First-principles data

Calculations on gaseous Ni(OH)(dmap) (name: (1-dimethylamino-2-propoxo)(hydroxo)nickel) with ωB97X-D3(BJ) yield a Ni(center)–O(ligand) distance of 1.797 Å, a Ni-N internuclear distance of 2.072 Å, a smallest N–Ni–O valence angle of 88 °, a largest ∠N–Ni–O of 99 ° and an O-Ni-O bond angle of 172 °.